- Fe-Sn compound Fe8Sn [I4/mmm], (001) face, 7.1 Å film: LDA total magnetic moment per atom 2.09 Bohr magnetons per atom
- Fe-Co-Ni compound FeCo2Ni [P4mm], (110) face, 5.2 Å film: PBEsol total magnetic moment per atom 1.72 Bohr magnetons per atom
- cesium potassium nickel oxide Cs3KNiO4 [Cm]: PBEsol total magnetic moment per atom 0.22 Bohr magnetons per atom
- silver chromium telluride AgCrTe2 [R-3m], (10-10) face, 4.5 Å film: MS1 total magnetic moment per atom 0.80 Bohr magnetons per atom
- manganese aluminum silicide Mn2AlSi [I4/mmm]: PBEsol total magnetic moment per atom 0.98 Bohr magnetons per atom
- MnFe3Co2 [Cmmm]: PBEsol total magnetic moment per atom 2.13 Bohr magnetons per atom
- Fe2Rh3Cu [P-3m1], (10-10) surface, 10.8 Å film: PBEsol (remark: doubtful: the cell's symmetry or starting geometry may have kept it from a lower structure) total magnetic moment per atom 1.44 Bohr magnetons per atom
- lanthanum iron silicide LaFeSi2 [Cmcm], (100) face, 6.2 Å film: r2SCAN total magnetic moment per atom 0.58 Bohr magnetons per atom
- CoNiCu4 [P3m1], (11-20) surface, 5.0 Å film: AM05 total magnetic moment per atom 0.39 Bohr magnetons per atom
- Fe-Mo-Co compound Fe9Mo3Co2 [Amm2]: r2SCAN (remark: doubtful) total magnetic moment per atom 1.80 Bohr magnetons per atom
- IrCo2Ni [P-6m2], (11-20) surface, 5.2 Å film: PBEsol total magnetic moment per atom 1.25 Bohr magnetons per atom
- Ti-V-In compound TiVIn [I4mm]: rSCAN total magnetic moment per atom 0.60 Bohr magnetons per atom
- TlMnSbI6(11-20) slab [P312], 11.3 Å film: HSE06 total magnetic moment per atom 0.56 Bohr magnetons per atom
- U-Ir-Sn compound U2Ir2Sn [P4/mbm], (100) face, 11.4 Å film: BEEF-vdW total magnetic moment per atom 0.72 Bohr magnetons per atom
- Heusler ErAu2In: PBEsol+SOC total magnetic moment per atom 0.60 Bohr magnetons per atom
- Pd-Ni compound Pd4Ni, (001) thin film, about 9 Å thick ({100} on the underlying cubic axes), with Li for the outermost Pd: PBEsol+SOC total magnetic moment per atom 0.15 Bohr magnetons per atom
- strontium ruthenium osmium oxide SrRuOsO6 [P312]: r2SCAN total magnetic moment per atom 0.00 Bohr magnetons per atom
- Mg-Lu-Ni compound MgLu2Ni9 [R3m]: PBEsol (remark: doubtful) total magnetic moment per atom 0.14 Bohr magnetons per atom
- Ru-Co-Ni compound RuCo3Ni3 [R3m], (11-20) face, 3.8 Å film: r2SCAN total magnetic moment per atom 1.38 Bohr magnetons per atom
- Co2PtNi2, (110) film, about 7 Å thick (on the ordered crystal's own axes), with Al for the outermost Pt: HSE06 (remark: doubtful: the cells may be in different spin or electronic states, so their differences needn't come from the stated change) total magnetic moment per atom 1.16 Bohr magnetons per atom
- Co-Ni compound Co4Ni5 [I4/mmm], (100) face, 14.7 Å film: r²SCAN+rVV10 total magnetic moment per atom 1.23 Bohr magnetons per atom
- VMo2Mn3 [P4/mmm]: PBEsol total magnetic moment per atom 0.11 Bohr magnetons per atom
- terbium gold silicide TbAu2Si2 [I4/mmm], (100) face, 4.2 Å film: PBEsol total magnetic moment per atom 1.16 Bohr magnetons per atom
- Ba-Eu-Cu-Ga compound BaEuCu2Ga4 [Amm2]: AM05+U total magnetic moment per atom 0.90 Bohr magnetons per atom
- Ti2FeIr2PdZnGa [I212121]: v2-sregTM total magnetic moment per atom 0.04 Bohr magnetons per atom
- cubic cesium silver iron chloride(110) slab, 10.7 Å film: r2SCAN (remark: not the ground state) total magnetic moment per atom 0.50 Bohr magnetons per atom
- ordered CrTi2Ta0.5Nb0.5N4 [C2/m]: r²SCAN-L total magnetic moment per atom 0.25 Bohr magnetons per atom
- NiAgCu4 [P-3m1], (10-10) surface, 9.0 Å film: PBEsol total magnetic moment per atom 0.00 Bohr magnetons per atom
- Cs2RuCl6 [Fm-3m], (110) surface, 3.6 Å film: r2SCAN total magnetic moment per atom 0.22 Bohr magnetons per atom
- Sc-Co-Ag compound Sc5CoAg4 [P4/mmm], (101) face, 9.6 Å film: PBEsol total magnetic moment per atom 0.01 Bohr magnetons per atom
- Ti-W-Rh compound Ti2WRh, (110) thin film, about 9 Å thick, with Cr for the outermost Ti: HSE06 total magnetic moment per atom 0.58 Bohr magnetons per atom
- Co-Cu-Al compound CoCu2Al [R3m], (11-20) face, 7.8 Å film: HSE06 total magnetic moment per atom 0.46 Bohr magnetons per atom